First-principles data

We ran HSE on a neutral O interstitial in GaTaO4 in Pnc2 (24-atom cell, from the pure elements) (remark: doubtful: it includes the strain energy of another functional's geometry) and found that its formation energy is 1.98 eV. We ran r²SCAN on orthorhombic Ir8Al7Co in Cmmm, #65 (middle dopant pair) and found that its shortest distance between the two Co atoms is 4.225 Å. We ran BEEF-vdW on monoclinic Mn2TiS4 in C2/m, #12 and found that its magnetic moment is 0.85 μB/atom. When a two-dimensional (2D) nanosheet of orthorhombic VSnS4 in Pmn21, #31 (1 monolayer) is calculated with r2SCAN+D3(BJ), the cleavage energy is 0.35 J/m2. In experiments on undoped Mo3S4 (Mo6PbS8 type, R-3), the band gap is 0 eV (a metal, no gap). When the point defect Br_S (3-fold site) in Chevrel-phase Mo3S4 (sublattice concentration 1/16) is calculated with optB86b-vdW, the calculated widest gap near the Fermi level is 0.524 eV and the calculated gap between filled and empty levels is 0.000 eV. We ran DFT-LDA on PbSi8C in Cm and found that its density of states within about 0.4 eV of the Fermi level is 0.199 states/eV per atom. When the (11-20) surface of CaNiSi2 in P63/mmc (7.7 Å film) is calculated with HSE, the calculated band gap is 0.00 eV. When trigonal Sn5Te7 in P-3m1, #164 is calculated with r2SCAN+rVV10, the lattice constant a is 4.272 Å and the lattice constant c is 24.09 Å.